formula; case; theory; remark; result
single gas-phase pair of neutral Ar and Ta atoms; for the lowest state found, signed by the polarity of the tantalum end; scalar-relativistic r2SCAN; -; dipole moment at R = 3.5 Å -0.68 D
gas-phase ligand exchange between CuCl and BH3 to form CuH and BH2Cl; -; collision-limit rate theory on ωB97M-V//ωB97X-D3(BJ); "not checked against measurements; no saddle was found, and the real rate may be far lower"; "common logarithm of an upper bound on the second-order rate coefficient in cm³ molecule⁻¹ s⁻¹ at 100 °C in the infinite-pressure limit -12.1; common logarithm of an upper bound on the second-order rate coefficient in cm³ molecule⁻¹ s⁻¹ at 200 °C in the infinite-pressure limit -11.4; common logarithm of an upper bound on the second-order rate coefficient in cm³ molecule⁻¹ s⁻¹ at 300 °C in the infinite-pressure limit -11.0; common logarithm of an upper bound on the second-order rate coefficient in cm³ molecule⁻¹ s⁻¹ at 400 °C in the infinite-pressure limit -10.7"
wurtzite zinc monoxide; N_O defect, total magnetization (μB): 2 for q = +3, 1 for q = +2; DD-r2SCAN; "one charge is never the lowest (negative U); such barriers missed their lab check, and real ones can be far lower"; "Marcus electron-capture barrier, q = +3 0.09 eV; classical hole-capture energy barrier from the crossing of the configuration-coordinate curves, initial charge +2 0.00 eV; Marcus hole-capture barrier, q = +2 0.00 eV"
hydroxyl-covered monoclinic ZrO2(-111) with 4.5 bridged OH groups per nm²; band of the antisymmetric C-H stretch of CH3 bonded to Si (6 modes per cell) at the reacting site after the step O-H* + SiMe3(NMe2) → O-SiMe3* + HNMe2, simulation cell of 1.3 nm²; PBEsol; "such values missed their lab check in r2SCAN+rVV10; the product may have lower forms"; harmonic vibrational frequency (intensity-weighted average) 3031 cm^-1
diamond (carbon); H_i defect, minimum-energy configuration at every charge state; r2SCAN; -; "relaxation volume in charge state 0 5.0 Å3; strain derivative of the formation energy in charge state 0 under tensile biaxial strain in the (001) plane -251 meV/%; strain derivative of the defect formation energy for uniaxial stress along [110] (tensile strain positive), charge state 0, minimum over defect orientations -231 meV/%; strain derivative of the defect formation energy for uniaxial stress along [110] (tensile strain positive), charge state 0, maximum over defect orientations -16 meV/%"
bare (111)-oriented copper surface; C atom (bonded to 2 H, N and C) of intact adsorbed BuNH2, surface coverage 1.14 nm⁻²; r2SCAN ΔSCF on r2SCAN+rVV10 geometries; not checked against measurements; initial-state part of the C 1s shift (relative to C bonded to 2 H, N and C in gaseous BuNH2, after adding the adsorbate-free surface's work function) 1.74 eV
reduced-density amorphous InGaZnO4 (ρ = 5.53 g cm⁻³); "O atom (bonded to 2 In and 2 Zn; 3.15 Å from the defect) at interstitial H (charge +1; as a hydroxyl; nearest metals Zn at 2.3 Å, Ga at 2.5 Å, In at 2.6 Å, Zn at 2.8 Å and In at 2.9 Å)"; LAK on r2SCAN geometries; "such values missed their lab check; a learned potential made the glass"; ¹⁷O quadrupole coupling constant (C_Q) 1.58 MHz
B-substituted wurtzite AlN (8.33% cation-site substitution); (0001) layer biaxially strained by 0%, one Al44B4N48 quasirandom cell, no configurational averaging; r2SCAN+rVV10; -; "crystallographic density 3.306 g cm⁻³; effective frequency of polar phonons polarised perpendicular to c 674 cm^-1; effective polar phonon frequency parallel to c 619 cm^-1"